Ba4SSe3 in R-3m was studied in SOGGA (remark: doubtful: it includes the strain energy of another functional's geometry), where its E_f equals -2.03 eV per atom.
Within DFT-PBEsol, a Si-on-Al substitution (Si_Al) in RuNiGaAl in Pmmm, no. 47 (1 in 8) is found to have a ΔE_sub of 0.38 eV.
Within DFT-PBEsol, a neutral Co-on-Pd antisite in Sc4Rh2CoPd in R-3m (32-atom cell) is found to have a density of states within about 0.4 eV of the Fermi energy of 0.562 states/eV per atom, a spin polarization near the Fermi level of 3.56 % and a highest spin moment of any atom of 0.502 Bohr magnetons.
Within optB88-vdW, a (10-11) film of Ba2Sr7 (about 10 Å thick ({811} on the underlying cubic axes)) is found to have a WF of 2.45 eV.
A neutral Sc-on-Sr antisite defect (Sc_Sr) in Sr2ScRuO6 in R-3, no. 148 (30-atom cell, from the pure elements) was studied in SevenNet-0 (machine-learned potential) (remark: not the ground state), where its formation energy E_f equals -0.78 eV.
Within DFT-HSE06, a neutral Se vacancy (3-fold site) in Ga2Se3 in I41md (40-atom cell) is found to have a calculated widest band gap in the vicinity of the Fermi level of 2.371 eV and a calculated highest occupied to lowest unoccupied eigenvalue gap of 2.371 eV. Experiment gives undoped Ga2Se3 (β, Cc) a band gap of 1.96 eV (300 K, indirect, electroabsorption).
Within DFT-r2SCAN, the (110) surface of TiTa2NbC4 in P4/mmm (8.8 Å film) is found to have a density of states within about 0.2 eV of the Fermi energy of 0.268 states/eV per atom.
Within DFT-PBEsol, a (10-10) film of Sc3Pt2 (about 12 Å thick, with Pd for the outermost Pt) is found to have a density of states within about 0.2 eV of the Fermi energy of 0.845 states/eV per atom.
the ScCo2ZnGe2 (11-20) surface in P-3m1, no. 164 (4.0 Å film) was studied in DFT-HSE06 (remark: doubtful: it includes the strain energy of another functional's geometry), where its surface energy per unit area equals 1.57 J/m^2.
A 2D sheet of In2Ga4Te3S3 in Cm, no. 8 (2 layers) was studied in HSE06+D3(BJ), where its electron effective mass equals 0.28 m_e.
A Sn-on-Hf substitution (Sn_Hf) in zircon-type HfSiO4 (1 in 6) was studied in PET-OMat-S (machine-learned potential), where its ΔE_sub equals 6.81 eV.
the SrPb2F6 (001) surface in Immm, no. 71 (12.4 Å film) was studied in DFT-PBEsol, where its CBM depth below vacuum equals 2.13 eV.
dehydroxylated pyrophyllite (Al2Si4O11) in P-1, no. 2 was studied in MGGAC, where its calculated band gap E_g equals 5.36 eV.
A Zn-on-Mn substitution (Zn_Mn) (site 1 of 2) in RuMn3S6 in R-3, no. 148 (1 in 9) was studied in DFT-HSE06 (remark: not the ground state; doubtful: it includes the strain energy of another functional's geometry), where its ΔE_sub equals 0.91 eV.
Sn2AsTe in R3m, no. 160 was studied in SCAN+rVV10 (remark: doubtful: it includes the strain energy of another functional's geometry), where its E_f equals -0.05 eV per atom.
Sc substituting for Ta (3-fold site) in Ta3AlC2 in P63/mmc (1 in 24) was studied in SOGGA11, where its density of states within about 0.4 eV of the Fermi energy equals 0.258 states/eV per atom.
Within rVV10, GaAlCl4 in P21/c is found to have an E_f of -1.53 eV per atom.
Within DFT (LDA), a neutral S-on-Ge antisite (site 3 of 5) in Ge8S3Te5 in Cm (32-atom cell, from the pure elements) (remark: doubtful: it includes the strain energy of another functional's geometry) is found to have a formation energy E_f of 1.07 eV.
Within DFT-PBEsol, Ge2SnSi2C3 in P1, no. 1 is found to have a density of states within about 0.4 eV of the Fermi energy of 0.174 states/eV per atom and a ΔE_mix vs. Pm Ge2Si3C3 and Pm Ge2Sn3C3 of 34.33 meV per atom.
Within SCAN+rVV10, a Hg-on-Ag substitution (Hg_Ag) in stannite Ag2CdGeSe4 (1 in 8) is found to have a calculated highest occupied to lowest unoccupied eigenvalue gap of 0.000 eV.
A Ge-on-Ga substitution (Ge_Ga) in Zr2InGa2 in P4/mbm, no. 127 (1 in 12) was studied in DFT-HSE06 (remark: doubtful: it includes the strain energy of another functional's geometry), where its ΔE_sub equals 0.09 eV.
The (100) surface of PtNi3Al4 in I4/mmm (6.2 Å film) was studied in HISS, where its calculated band gap E_g equals 0.00 eV.
A neutral vacancy on the Nb sublattice (v_Nb) (14-fold site) in Nb3VRu4 in P4/mmm, no. 123 (32-atom cell) was studied in DFT-r2SCAN, where its average outward relaxation of the first-neighbor shell around the defect equals -0.110 Å and its max. displacement of host atoms equals 0.246 Å.
Within DFT-HSE06, a Si-on-P substitution (Si_P) (site 4 of 4) in InGa6P7 in P1, no. 1 (1 in 21) is found to have a calculated widest band gap in the vicinity of the Fermi level of 2.046 eV and a calculated highest occupied to lowest unoccupied eigenvalue gap of 0.000 eV.